Calculations on Be vacancy in BeGeP2 (space group I-42d) with r2SCAN with HSE06 band edges (remark: further charges may be stable) yield an emission width at 300 K (hole capture at charge -2) of 0.19 eV.

Calculations on scheelite-type AgTcO₄(112) surface (outermost layer O, subsurface O, O and O, from the bulk band edges) with r²SCAN yield an electron affinity of 5.60 eV.

With r²SCAN, we obtain for La₄V₅Si₄O₂₂(100) surface (space group C2/m) (outermost layer 2 O, subsurface 3 V) a work function of 3.75 eV.

Calculations on half-Heusler TaRuSb(100) surface (outermost layer a half layer of Ru, subsurface TaSb, from the bulk band edges) with r²SCAN yield an electron affinity of 3.51 eV.

With r2SCAN with HSE06 band edges, we obtain for interstitial La in orthorhombic LaScO3 (space group Pnma) (remark: further charges may be stable) a unpaired electrons (charge +3) of 0.00, a unpaired electrons (charge +2) of 1, a unpaired electrons (charge +1) of 2 and a unpaired electrons (charge -1) of 0.00.

Calculations on the (010) surface of Co3Cr4(PO4)6 (space group P-1) (ending in CrO3 over P, from the bulk band edges) with r2SCAN+U yield an electron affinity of 4.15 eV.

With r2SCAN+rVV10 with HSE06 band edges, we obtain for a Te-on-Cd antisite (Te_Cd) in ordered Cd₀.₇₅Zn₀.₂₅Te (space group I4̄2m) (4d position, fractional coordinates 0, 0.5, 0.25, optimal growth conditions for forming this defect) a formation energy with Fermi level in mid gap of 1.53 eV.

With r²SCAN, we obtain for Ti₂Sn(0001) surface (space group P6₃/mmc) (outermost layer TiSn, subsurface Ti) a work function of 4.25 eV.